Calculated properties

4H-CSi (space group P6$_{3}$mc), Ga$_\text{Si}$–V$_\text{C}$ complex, hexagonal Si site plus cubic (k) C site, M(q = +1) = 0 μ_B, M(q = 0) = 1 μ_B by HSE06 hybrid DFT (remark: from an extrapolated curve; such barriers missed their lab check, and real ones can be far lower) -> classical capture barrier from the configuration-coordinate curves (electron capture at charge +1) 0.22 eV
alpha-Al2O3 (space group R-3c), Cr on Al's site, net spin 2 μB at charge +1 and 3 μB at charge 0 by DD-r2SCAN (remark: such barriers missed their lab check, and real ones can be far lower) -> classical capture barrier from the configuration-coordinate curves (hole capture at charge 0) 0.14 eV, Marcus capture barrier (hole capture at charge 0) 0.11 eV
diamond cubic Si (space group Fd-3m), vacancy of Si next to a vacancy of Si, net spin 1 μB at charge +1 and 0 μB at charge 0 by HISS (remark: may be a broken-symmetry spin state; such barriers missed their lab check, and real ones can be far lower) -> classical capture barrier from the configuration-coordinate curves (hole capture at charge 0) 1.00 eV, Marcus capture barrier (hole capture at charge 0) 0.03 eV
m-HfO$_{2}$, point defect C$_\text{O}$, O site, CN = 3 (Hf), d$_{avg}$ = 2.08 Å, M = 0 μB (q = +4), 1 μB (q = +3), metastable at q = +4 by r2SCAN meta-GGA (remark: it has rearranged away from the named sites; the host also self-traps holes; such barriers missed their lab check, and real ones can be far lower) -> classical capture barrier from the configuration-coordinate curves (hole capture at charge +3) 0.02 eV, Marcus capture barrier (hole capture at charge +3) 0.02 eV
β-Ga$_{2}$O$_{3}$, point defect Te$_\text{O}$, O site, CN = 3 (Ga), d$_{avg}$ = 1.91 Å, M = 0 μB (q = +6), 1 μB (q = +5), metastable at q = +6 by HSE06 hybrid DFT (remark: it has rearranged away from the named sites; the same atoms are lower as another defect; one charge is never the lowest (negative U); an unsure charge correction; the host also self-traps holes; such barriers missed their lab check, and real ones can be far lower) -> classical capture barrier from the configuration-coordinate curves (hole capture at charge +5) 0.02 eV, Marcus capture barrier (hole capture at charge +5) 0.01 eV
C (space group Fd-3m), Be on C's site, net spin 3 μB at charge +1 and 2 μB at charge 0 by DD-r2SCAN (remark: the spin is unsure; such barriers missed their lab check, and real ones can be far lower) -> classical capture barrier from the configuration-coordinate curves (hole capture at charge 0) 0.00 eV, Marcus capture barrier (hole capture at charge 0) 0.00 eV
GaN, point defect W$_\text{i}$, spin state with total moment 1 μB for defect charge +3 and 2 μB for defect charge +2, metastable form of the defect at charge +2 by HISS (remark: from an extrapolated curve; such barriers missed their lab check, and real ones can be far lower) -> classical capture barrier from the configuration-coordinate curves (electron capture at charge +3) 0.62 eV, classical capture barrier from the configuration-coordinate curves (hole capture at charge +2) 1.03 eV
GaInO$_{4}$Zn (space group P2/m), point defect S$_\text{O}$, cation-ordered structure, O site coordinated by 2 Ga + 2 Zn, average distance 2.03 Å, total magnetic moment 0 μB for q = +2 and 1 μB for q = +1, metastable configuration for q = +2 by HISS (remark: one charge is never the lowest (negative U); a lower electronic state was found; one vibration describes it poorly; from an extrapolated curve; such barriers missed their lab check, and real ones can be far lower) -> classical capture barrier from the configuration-coordinate curves (electron capture at charge +2) 0.17 eV, Marcus capture barrier (electron capture at charge +2) 0.02 eV, Marcus capture barrier (hole capture at charge +1) 0.17 eV
hexagonal La$_{2}$O$_{3}$ (space group P-3m1), point defect Mn$_\text{La}$, net spin moment: 2 μB for charge +2, 3 μB for charge +1 by HSE06 hybrid DFT (remark: one charge is never the lowest (negative U); the carrier changes its orbital on the way; from an extrapolated curve; such barriers missed their lab check, and real ones can be far lower) -> classical capture barrier from the configuration-coordinate curves (electron capture at charge +2) 0.75 eV
alpha-quartz SiO2 (space group P3221), Pd on Si's site, net spin 1 μB at charge +1 and 2 μB at charge 0 by DD-r2SCAN (remark: the spin is unsure; a lower state was found; from an extrapolated curve; such barriers missed their lab check, and real ones can be far lower) -> classical capture barrier from the configuration-coordinate curves (hole capture at charge 0) 0.44 eV
c-In$_{2}$O$_{3}$, point defect S$_\text{O}$, net spin moment: 0 μB for charge +2, 1 μB for charge +1 by DD-r2SCAN (remark: a lower electronic state was found; one charge is never the lowest (negative U); the host also self-traps holes; such barriers missed their lab check, and real ones can be far lower) -> classical capture barrier from the configuration-coordinate curves (hole capture at charge +1) 0.00 eV
monoclinic O$_{2}$Zr (space group P2$_{1}$/c), point defect Te$_\text{O}$, O site, CN = 3 (Zr), d$_{avg}$ = 2.09 Å, M = 1 μB (q = +3), 0 μB (q = +2), metastable at q = +3 by HSE06 hybrid DFT (remark: it has rearranged away from the named sites; one charge is never the lowest (negative U); such barriers missed their lab check, and real ones can be far lower) -> classical capture barrier from the configuration-coordinate curves (electron capture at charge +3) 1.39 eV, Marcus capture barrier (electron capture at charge +3) 1.53 eV
beta-N$_{4}$Si$_{3}$, point defect Zn$_\text{Si}$, net spin moment: 1 μB for charge -1, 0 μB for charge -2 by HISS (remark: from an extrapolated curve; such barriers missed their lab check, and real ones can be far lower) -> classical capture barrier from the configuration-coordinate curves (hole capture at charge -2) 0.44 eV
wurtzite ZnO (space group P63mc), Ag on Zn's site, net spin 1 μB at charge 0 and 0 μB at charge -1 by HSE06 hybrid DFT (remark: such barriers missed their lab check, and real ones can be far lower) -> classical capture barrier from the configuration-coordinate curves (electron capture at charge 0) 0.11 eV, Marcus capture barrier (electron capture at charge 0) 0.15 eV, Marcus capture barrier (hole capture at charge -1) 0.05 eV
Ge, point defect Mo$_\text{Ge}$, net spin moment: 2 μB for charge 0, 1 μB for charge -1 by HSE06 hybrid DFT (remark: the spin is unsure; such barriers missed their lab check, and real ones can be far lower) -> classical capture barrier from the configuration-coordinate curves (electron capture at charge 0) 0.00 eV, Marcus capture barrier (electron capture at charge 0) 0.00 eV, classical capture barrier from the configuration-coordinate curves (hole capture at charge -1) 2.02 eV, Marcus capture barrier (hole capture at charge -1) 1.63 eV
zincblende Si$_{0.5}$Ge$_{0.5}$, Ga$_\text{Si}$–V$_\text{Si}$ complex, ordered compound, not a random alloy, M$_{tot}$(q = -1) = 0 μB, M$_{tot}$(q = -2) = 1 μB by DD-r2SCAN (remark: the same atoms are lower as another defect; the spin is unsure; the pair isn't bound at some charges; from an extrapolated curve; such barriers missed their lab check, and real ones can be far lower) -> classical capture barrier from the configuration-coordinate curves (electron capture at charge -1) 0.28 eV